Computed values

DFT (LDA) run on 8-layer stack of H-MoTe2 in AbA BcB CaC AbA BcB CaC AbA BcB stacking, atomic planes listed from the bottom, A/B/C for anions and a/b/c for cations (remark: not checked against measurements) finished: distance between neighboring atomic planes at the interface of layers 7 and 8 from the bottom = 3.333 angstrom
optB86b-vdW run on 8-layer stack of BN in Ab Bc Ca Ab Bc Ca Ab Bc stacking, atomic planes listed from the bottom, A/B/C for anions and a/b/c for cations (remark: not checked against measurements) finished: distance between neighboring atomic planes at the interface of layers 7 and 8 from the bottom = 3.258 angstrom